DFT results

LDA on r²SCAN+rVV10 geometries gives a wurtzite AlN (11-20) slab model (space group P63mc, 10 cation layers, no substrate) (27 Å² surface cell, 4 H2O added to each of the top and bottom faces) (remark: the same calculation in r2SCAN+rVV10 missed its lab check) a surface energy σ (mean of both faces, relative to the crystal and free H2O at 0 K) of -2.85 J m⁻² and a [E(slab + n H2O) − E(bare slab) − n E(H2O)]/n of -2.261 eV.
PBEsol on rescaled r²SCAN geometries gives a free-standing 1.48 nm thick (110) film of AlIr (Pm-3m) (7 monolayers) an electronic density of states at the Fermi energy, N(EF) of 0.263 states/(eV atom).
HSE06 ΔSCF predicts that a Si atom (bonded to 1 O at 1.62 Å, 1 N at 1.75 Å and 2 C at 1.87 Å; 0.7 Å into the 4H-SiC from the interface) in a stack of 4H-SiC(11-20) surface covered with nitrided SiO2 (remark: atoms' shifts narrowly missed their lab check; one small model of the interface; the frozen core made Si's shifts 12% too large in test molecules) has a core-level shift (CLS) of Si 2p from its mean binding energy at interior sites of the 4H-SiC of 0.93 eV.
RPBE//rev-vdW-DF2 gives CH3I(ads) on CoSi2(110) with Co/Si termination (remark: the same calculation in rev-vdW-DF2 missed its lab check on binding energies) a ΔG_ads (harmonic approximation, 200 °C, 10 Pa) of 0.90 eV, a ΔG_ads (harmonic approximation, 300 °C, 10 Pa) of 1.12 eV and a ΔG_ads (harmonic approximation, 400 °C, 10 Pa) of 1.33 eV.
optB88-vdW//r²SCAN+rVV10 gives an inhibitor layer of aniline (bound by aniline → C6H6N* + H*) on bare C54-TiSi2(001) (1.57 nm² cell) (remark: r2SCAN+rVV10 missed its lab check on layers' densities and losses; the full layer is bonded otherwise than a lone molecule; the slab has a lower form) a reaction energy per added molecule from 3.8 to 4.5 per nm² of -1.21 eV.
optB88-vdW//rev-vdW-DF2 predicts that SiHN(C(CH3)(NCH3))(CH3)* → Me-amd* + SiH* on the Si-terminated NiSi2(111) surface (Me-amd: N,N'-dimethylacetamidinate) (remark: not checked against measurements) has a ΔrE for separately adsorbed species of -0.01 eV.
optB88-vdW//rev-vdW-DF2 gives CH3CH(CH2)CH3_ads → CH3C(CH2)CH3_ads + H_ads on aluminum-terminated Al3Ti(110) (remark: not checked against measurements) a ΔrE for separately adsorbed species of 0.37 eV.
rev-vdW-DF2 predicts that an ordered monolayer of the amine C6H7N (R-NH2 → RNH2*, R = phenyl) on pristine m-WO3(001) (1-molecule cell, 1.84 molecules/nm²) (remark: this kind of calculation missed its lab check; such changes were mostly too negative) has a coating-induced vacuum level shift without band bending of -1.06 eV.
LDA on r²SCAN+rVV10 geometries predicts that a substrate-free HfO2 film with a thickness of 6 cation layers, cut parallel to the (001) plane of the polar Pca21 crystal (bulk polarization along c, 1×2 supercell (52 Å²) containing 2 Dy in place of Hf in the central layers and 1 O vacancy, with 2 OH⁻ bound to the positive termination and as many H⁺ to the negative) (remark: not checked against measurements; the doped film is only metastable) has a solution energy (taking up bixbyite Dy2O3 and giving off monoclinic HfO2) of -0.197 eV per Dy.
DLPNO-CCSD(T)/CBS//B3LYP-D4 plus ωB97M-V/SMD solvation gives the transformation of H2O plus SiH2(OH)(SiH3) into SiH2(OH)2 plus SiH4 under aqueous conditions (purely implicit solvation in pure water, undissociated molecules at 1 M) (remark: checked against only a few measurements) a ΔG_rxn at 25 °C of -114.3 kJ/mol.
r²SCAN-D4//ωB97X-D3(BJ) gives the gas-phase dissociation MoCpMe(CO) → MoCp(CO) + CH3 (remark: not checked against measurements; a ground state's spin is unsure) a bond dissociation energy (BDE) at 0 K of 2.38 eV.
ωB97X-D3(BJ) predicts that gaseous Hf(SiH2I)I3 has a net dipole moment of 2.58 D.
r²SCAN-D4//ωB97X-D3(BJ) gives the gas-phase dissociation Si(iBu)F2 → Si(iBu)F + F (remark: not checked against measurements) a bond dissociation energy (BDE) at 0 K of 5.46 eV.
r²SCAN gives an O atom (bonded to 1 In, 1 Ga and 1 Zn; 3.77 Å from the defect) at interstitial H (charge +1; as a hydroxyl; nearest metals In at 2.6 Å, In at 2.7 Å, In at 2.8 Å, Ga at 2.8 Å and In at 2.9 Å) in a-InGaZnO (In:Ga:Zn = 3:1:2) (remark: such values missed their lab check; a learned potential made the glass) a ¹⁷O C_Q of 4.46 MHz and a ηQ of 0.59.
LAK on r²SCAN+rVV10 geometries gives 2H-WS2:Br (P63/mmc, [Br] = 5.7×10²⁰ cm⁻³, 1.56% of S sites) (bulk layered material, ordered neutral dopants, lattice constants fixed at pristine r2SCAN+rVV10 values, SOC neglected) (remark: not checked against measurements; its carriers are neither clearly free nor bound) an energy of the conduction valley at 0.25 of the way from K to H relative to the band edge (undoped host) of 0.163 eV.
rev-vdW-DF2//r²SCAN+rVV10 gives the reaction Al* + 3 F* + 2 HNMe2(g) → Al vacancy + AlF(NMe2)2(g) + 2 HF(g) at a top Al atom (originally bonded to 5 F) on α-AlF3(01-12) at its fivefold site (1.92 nm² cell) (remark: r2SCAN+rVV10 missed its lab check on which materials etch) an overall reaction energy per removed atom of 6.67 eV.
rev-vdW-DF2 gives the loss of one H atom from adsorbed Ti(NH3)F4 to the N/Ti-terminated TiN(100) surface, leaving Ti(NH2)F4* and H* (remark: this method missed its lab check) a forward activation barrier from the adsorbed reactant of 1.42 eV.
ωB97X-D3(BJ) predicts that gaseous Pd(PF3)2⁺ (doublet, cation of: bis(trifluorophosphine)palladium) has a q_Hirshfeld(Pd) of 0.54 e, a Hirshfeld charge on each trifluorophosphine ligand of 0.23 e, a net Hirshfeld spin population at the Pd site of 0.87 and a Hirshfeld spin population on each trifluorophosphine ligand of 0.06.
B3LYP-D4/C-PCM predicts that the first transition state in the aqueous cleavage of the Si-C bond of Si(OH)3-CH2CH2SiH3 (a cluster model of SiC or SiCO) by F⁻ (3 further explicit waters, etchant at 1 mol/L, associative path; at this point: Si-F forms) has a Si-C bond distance (bond to the leaving group) of 1.866 Å, a modulus of the imaginary frequency ωi of 164 cm⁻¹, a forming Si–F bond distance of 2.268 Å and an entering group–reaction centre–leaving group angle of 85 °.
optB88-vdW//r²SCAN+rVV10 predicts that C6H6 adsorbed on methylated amorphous SiO2 with 2.8 × 10¹⁴ Si-CH3/cm² and 1.4 × 10¹⁴ OH/cm² (SiOCH model) (in-plane cell area 1.45 nm²) (remark: not checked against measurements; one patch of a glass that a learned potential made; the slab may have a lower form) has a molecular adsorption energy, E(surface + molecule) − E(surface) − E(molecule) of -0.75 eV.
rev-vdW-DF2//r²SCAN+rVV10 predicts that the reaction C4H9* + NH3 → C4H10 + NH2* at a full inhibitor layer of butanethiol (bound by BuSH → C4H9* + S* + ½ H2; 2.7 per nm²) on bare tungsten(110) (in-plane cell area 1.48 nm²) (remark: r2SCAN+rVV10 missed its lab check on layers' densities and losses) has an ETS relative to the separated reactants of 0.65 eV, a reaction energy with the products still adsorbed, referenced to the separated reactants of -1.17 eV, a net reaction energy with reactants and products at infinite separation of -0.72 eV and an energy cost of desorbing the volatile by-product of 0.45 eV.
r²SCAN predicts that an O atom (bonded to 2 In and 2 Zn; 3.55 Å from the defect) at interstitial H (charge +1; as a hydroxyl; nearest metals Zn at 2.5 Å, Ga at 2.7 Å, In at 2.8 Å, Zn at 2.9 Å and Zn at 3.0 Å) in amorphous InGaZnO4 of low density (5.53 g/cm³) (remark: not checked against measurements; a learned potential made the glass; without the cell's charged background, about 0.2 eV higher per unit of positive charge; with the core hole its sign may differ) has an initial-state O 1s core-level binding energy shift relative to the O average in the defect-free film of 0.33 eV and an O 1s binding energy shift in the initial-state approximation, relative to the same atom without the defect of 0.11 eV.
binary-encounter-Bethe (BEB) theory on Hartree-Fock orbitals with an ωB97M-V threshold predicts that gaseous 4-MeC6H4NH2 (name: 4-methylaniline) (remark: not checked against measurements) has a total electron ionization cross section at 8 eV of 0.0816 Å², a total electron ionization cross section at 10 eV of 0.743 Å², a total electron ionization cross section at 12 eV of 1.57 Å², a total electron ionization cross section at 15 eV of 3.11 Å², a total electron ionization cross section at 20 eV of 6.60 Å² and a total electron ionization cross section at 30 eV of 12.0 Å².
RPBE gives a single Co adatom on Ni(111) under 1.5% of biaxial compression a shortest distance to an Ni atom at the most stable adsorption site of 2.29 Å, an adatom height at the lowest-energy site, relative to the outermost atom of the clean surface of 1.77 Å, a net atomic charge from Bader analysis at the most stable site of 0.21 e, an absolute value of the Hirshfeld-projected spin moment on the adatom, most stable site of 2.21 Bohr magnetons and a hcp-hollow energy minus fcc-hollow energy of -0.013 eV.